Computed values

formula & symmetry & case & theory & remark & result \\
\hline
diamond-cubic germanium & No. 227 & C-Ga pair (C_{Ge}–Ga_{Ge}), at the measured lattice, charge -1, C3v symmetry, local vibrational mode: the highest of 2, 2-fold degenerate & PBEsol & - & harmonic frequency calculated in the 64-atom host supercell with one k-point 531 1/cm \\
α-cristobalite SiO2(101) with 4.9 single silanols per nm² & - & band of the O-H stretch of weakly hydrogen-bonded OH bonded to Si (one mode per cell) at the reacting site before the step O-HfCl3* + H → O-HfCl2* + HCl (earlier: HfCl4 binds at O-H and loses Cl as HCl), 1.6 nm² cell & PBEsol & such values missed their lab check in r2SCAN+rVV10 & harmonic frequency 3578 1/cm \\
HfO2 (hafnia) & No. 29 & Si-Y pair (Si_{Hf}–Y_{Hf}), charge -1, C1 symmetry, local vibrational mode: the 3rd highest of 3, mainly a stretch of O-Si & HSE06 at r²SCAN's lattice & its lab check passed, but had no case like this; may lie within the host's longitudinal optical band & harmonic vibrational frequency 818 1/cm \\
(0001) surface of β-Si3N4 bearing 6.0 NH2 and 6.0 NH per square nanometer & - & band of the bend of NH bonded to two Si (3 modes per cell) at the reacting site before the step N-H* + HfCl4 → N-HfCl3* + HCl, cell area 1.5 nm² & rev-vdW-DF2 & such values missed their lab check in r2SCAN+rVV10 & harmonic freq. (intensity-weighted avg.) 1190 1/cm \\
pristine Ru(0001) & - & band of the rock of CH3 bonded to Si (mixed with the rock of CH3 bonded to Ru and Si; the higher in wavenumber of 2 such; one mode per cell) at the reacting site before the step SiMe3* → SiMe2* + Me* (earlier: SiMe3(NMe2) dissociates at its bond to NMe2), cell area 1.0 nm² & rev-vdW-DF2 & such values missed their lab check in r2SCAN+rVV10 & harmonic frequency 801 1/cm \\
pristine Mo(110) & - & band of the symmetric Mo-C stretch of CH3 bonded to three Mo (one mode per cell) at the reacting site after the step Pt(MeCp)Me3 → Pt(MeCp)Me2* + Me*, cell area 1.1 nm² & r²SCAN+rVV10 & such values missed their lab check in r2SCAN+rVV10; other bonds also changed, which the equation doesn't show; the product may have lower forms & harmonic frequency 415 1/cm; harmonic frequency with H replaced by D 390 1/cm \\
GaN(10-10), with one NH2 on each top Ga and one H on each top N & - & band of the twist of NH2 bonded to Ga and Hf (mixed with the rock of NH2 bonded to Ga; one mode per cell) at the reacting site after the step N-H* + HfCl4 → N-HfCl3* + HCl, 1.0 nm² cell & PBEsol & the product may have lower forms & harmonic frequency 895 1/cm \\
Si(100)-(2×1)-H phase with all dimers doubly occupied as H–Si–Si–H & - & band of the bend of BH bonded to B and Si (mixed with the torsion of BH2 bonded to B; wag of BH2 bonded to B; the lower in wavenumber of 2 such; one mode per cell) at the reacting site after the step Si-H* + B2H6 → Si-B2H5* + H2, cell area 1.2 nm² & r²SCAN+rVV10 & the product may have lower forms & harmonic frequency 855 1/cm; harmonic frequency with H replaced by D 631 1/cm \\